Simulation summary

SrGa₂Se₂Te₂ in Cccm, on the lattice of BaGa2Se2Te2 by HSE06 → theoretical smallest direct gap 1.988 eV